Calculated properties

Bi3SbSe3Te3 (space group No. 8), arsenic replacing bismuth (As_Bi) (site 1 of 3), 1 in 12 by SCAN (remark: doubtful: it includes the strain energy of another functional's geometry) -> substitution energy 0.55 eV
ordered NbGa1.5Al1.5 (space group No. 115), zirconium replacing niobium (Zr_Nb), 1 in 8 by BEEF-vdW (remark: doubtful) -> substitution energy -0.35 eV
Hf-Pd-Cu-In compound HfPdCuIn (space group No. 216), gold replacing palladium (Au_Pd), 1 in 8 by hybrid DFT (HSE06) -> substitution energy 0.77 eV
TiSn3S7Se (space group No. 160), arsenic replacing sulfur (As_S) (site 3 of 3), 1 in 14 by hybrid DFT (HSE06) (remark: doubtful: it includes the strain energy of another functional's geometry) -> substitution energy 1.84 eV
Ta-Ir compound TaIr (space group No. 51), platinum replacing iridium (Pt_Ir) (site 2 of 2), 1 in 12 by DFT (PBEsol) -> substitution energy -0.23 eV
ordered Cd0.25Zn0.75S0.5Se0.5 (space group No. 8), copper replacing cadmium (Cu_Cd), 1 in 4 by DFT (PBEsol) -> substitution energy 1.29 eV
Ta-V-Fe compound Ta2VFe3 (space group No. 166), zirconium replacing vanadium (Zr_V), 1 in 4 by SOGGA (remark: doubtful: it includes the strain energy of another functional's geometry) -> substitution energy 1.55 eV
chalcopyrite AgAlTe2, cadmium replacing silver (Cd_Ag), 1 in 8 by DFT (r2SCAN) -> substitution energy 0.95 eV
yttrium niobium silicide YNbSi (space group No. 129), tantalum replacing niobium (Ta_Nb), 1 in 8 by r2SCAN+SOC -> substitution energy 0.12 eV
Sr2CoNbO6 (space group Fm-3m), Sn substituting for Co, 1 in 4 by DFT (r2SCAN) (remark: doubtful: two programs disagree under PBEsol) -> substitution energy -0.74 eV
CrSeI (space group No. 11), antimony replacing selenium (Sb_Se), 1 in 8 by r2SCAN+rVV10 (remark: doubtful) -> substitution energy 2.28 eV
Ir-Rh compound IrRh3 (space group No. 139), ruthenium replacing rhodium (Ru_Rh) (site 1 of 2), 1 in 24 by DFT (PBEsol) -> substitution energy 0.05 eV
rhombohedral KNbO3 (space group R3m), Zn substituting for Nb, 1 in 7 by DFT (LDA) (remark: doubtful: it includes the strain energy of another functional's geometry) -> substitution energy 10.10 eV
Ta-Ir compound Ta3Ir (space group No. 223), platinum replacing iridium (Pt_Ir), 1 in 8 by rVV10 (remark: doubtful: it includes the strain energy of another functional's geometry) -> substitution energy 0.20 eV
WSTe, bismuth replacing tellurium (Bi_Te) in a sheet, 1 in 12 by PET-OMat-S (machine-learned potential) -> substitution energy 1.11 eV
Ge3P4 (space group No. 215), silicon replacing germanium (Si_Ge), 1 in 24 by DFT (r2SCAN) -> substitution energy -0.37 eV